DFT results

Q: What does transition-state theory on optB88-vdW//r2SCAN+rVV10 give for the reaction [C6H5S]* + MoCl5 → Cl* + [C6H5S]MoCl4 at a full inhibitor layer of benzenethiol (bound by PhSH + NH2* → C6H5S* + NH3; 3.4 per nm²) on amorphous Si3N4 with 4.3 NH2 and 4.3 NH per nm² (1.16 nm² cell, gas at 10 Pa) (remark: not checked against measurements; from a constrained structure, not a true saddle; its edge-sharing tetrahedra may be unusually reactive; one patch of a glass that a learned potential made; the slab has a lower form; with estimated vibrations)?
A: The base-10 logarithm of the per-site net rate in s⁻¹ at 250 °C, assuming no competing reactions is -7.5, the base-10 logarithm of the per-site net rate in s⁻¹ at 400 °C, assuming no competing reactions is -6.3 and the base-10 logarithm of the per-site net rate in s⁻¹ at 550 °C, assuming no competing reactions is -5.5.

Task: estimate the r2SCAN+rVV10 result for a surface O atom (bonded to 2 Si, and to Al of the adsorbate; 0.6 Å below the adsorbate-free surface's top heavy atom) beside intact adsorbed AlMe2Cl on SiO2 (amorphous, dried, strained and exposed Si, free OH: 1.4/nm²) (0.69 nm⁻² coverage) (remark: one small patch, and a learned potential made the glass; the surface is metastable, as it has a lower form; at best metastable, as a reacted form is lower).
Answer: O-Si bond length (min) 1.64 Å, d_max(O–Si) 2.05 Å and d(O–Al_ads) 1.82 Å

Q: What does a collision-limit estimate on PBE0-D3(BJ) give for the gas-phase reaction [Li(NEt2)]2 → 2 Li(NEt2) (remark: not checked against measurements)?
A: The log10 of the upper-bound first-order rate constant (s⁻¹) in the high-pressure limit at 200 °C is -5.6, the log10 of the upper-bound first-order rate constant (s⁻¹) in the high-pressure limit at 300 °C is -1.3 and the log10 of the upper-bound first-order rate constant (s⁻¹) in the high-pressure limit at 400 °C is 1.6.

Task: estimate the r2SCAN+rVV10 result for a rhombohedral HfO2 (111) slab model (space group R3, No. 146, 2 cation layers, no substrate) (indices referred to a 5.1 × 5.1 × 5.1 Å cell, clean surfaces, faces labeled by the as-cut polarization) (remark: not checked against measurements).
Answer: E_rel of the parent crystal (reference: bulk monoclinic P21/c) 189.1 meV per cation

Q: What does r2SCAN give for a Ga atom (bonded to 5 O; 3.12 Å from the defect) at interstitial H (charge +1; as a hydroxyl; nearest metals Zn at 2.4 Å, In at 2.5 Å, In at 2.8 Å, Ga at 2.9 Å and Zn at 2.9 Å) in amorphous In-Ga-Zn oxide (In:Ga:Zn = 1:3:2) (remark: such values missed their lab check; a learned potential made the glass; the sign means little, as η is near 1)?
A: The ⁷¹Ga NMR quadrupolar coupling parameter C_Q is 12.2 MHz and the asymmetry parameter η of the electric field gradient tensor is 0.93.

Q: What does PBEsol give for Ga/Nb-substituted SrTiO3 in the perovskite structure (1 Ti-site Ga and 1 Ti-site Nb per 4 f.u.) (zero-stress geometry in P4, lowest-energy atomic arrangement found, axes chosen so that apc ≤ bpc ≤ cpc) (remark: the same calculation in r2SCAN+rVV10 missed its lab check; functionals disagree on whether it's polar; the cell is polar, so this may be a frozen ferroelectric's response; omits the quantum motion that keeps real SrTiO3 non-polar)?
A: The polar soft-mode frequency ωSM along a is 47 1/cm, the soft-mode frequency (E ∥ b) is 47 1/cm, the polar soft-mode frequency ωSM along c is 109 1/cm, the relative contribution of the soft mode to the lattice dielectric constant along a is 0.12, the soft-mode fraction of the ionic dielectric tensor component ε_ion,bb is 0.12 and the relative contribution of the soft mode to the lattice dielectric constant along c is 0.48.

Q: What does r2SCAN+rVV10 give for the etch step HF(g) → F (on 1 Al) + H (on 1 Al and 2 Ru) (HF breaking its H-F bond) on adsorbate-free RuAl(110) (in-plane supercell area: 1.00 nm2) (remark: r2SCAN+rVV10's magnetism here may be an artefact)?
A: The ZPE correction to Ea (from the adsorbed state) is -0.11 eV, the ZPE correction to the transition-state energy (vs. separated reactants) is -0.08 eV, the zero-point correction to the adsorption energy before reaction is 0.03 eV and the reaction ZPE change, ΔZPE_rxn (product minus separated reactants) is -0.02 eV.

Q: What does r2SCAN+rVV10//rev-vdW-DF2 give for F/C54-TiSi2(111) (Si-terminated, 8.8 preadsorbed Si/nm²) (periodic surface cell of 1.36 square nanometres) (remark: the same calculation in rev-vdW-DF2 missed its lab check on clean surfaces)?
A: The chemisorption or physisorption energy (negative if bound) is -4.96 eV and the E_ads − E_ads(clean surface), positive if weaker is -0.12 eV.

Task: estimate the r2SCAN ΔSCF result for an O atom (neighbours Ga at 1.88 Å (which has 5 O), Ga at 1.92 Å (5 O), In at 2.29 Å (6 O); 2.6 Å from the defect) at interstitial H (charge -1; as H on metal; nearest metals Ga at 1.6 Å, Zn at 2.5 Å, Zn at 2.8 Å, Ga at 3.1 Å and Ga at 3.2 Å) in a-InGaZnO4 (cooling rate 270 K/ps) (remark: not checked against measurements; a learned potential made the glass; usually not the lowest form at this charge; without the cell's charged background, about 0.2 eV higher per unit of positive charge).
Answer: O 1s core-level shift (CLS) from the mean O binding energy in the pristine film 0.01 eV

Task: estimate the rev-vdW-DF2 result for Al(N(CH3)2)(CH3) adsorbed at the Al/Sc-terminated (111) face of Al3Sc.
Answer: net adsorbate charge (Bader partitioning of the electron density) -0.01 e, ΔΦ_ads at an area of 1.16 nm² per adsorbate -0.34 eV and highest harmonic vibrational frequency of the adsorbate 3018 1/cm

Task: estimate the rev-vdW-DF2 result for Sn_Ge point defect in unsupported puckered 2D GeSe (remark: a lower bound, as the guest's own compounds aren't counted; not checked against measurements).
Answer: E_form (neutral, Ge-rich, α-Sn reservoir) -0.35 eV and E_form (neutral, Se-rich, α-Sn reservoir) -0.64 eV

Q: What does HSE06 on r2SCAN geometries give for an O atom (bonded to 2 Ga and 2 Zn; 2.74 Å from the defect) at interstitial H (charge -1; as a hydroxyl; nearest metals Ga at 2.4 Å, Ga at 2.5 Å, Zn at 2.5 Å, Ga at 2.7 Å and Ga at 2.9 Å) in amorphous Ga-Zn-O with Ga:Zn = 1:1 (remark: such values missed their lab check; a learned potential made the glass; metals trap two of the electrons, and in HSE06 such forms are almost never as stable as charge +1; includes a lasting rearrangement of the glass)?
A: The ¹⁷O quadrupolar coupling constant C_Q is -3.06 MHz.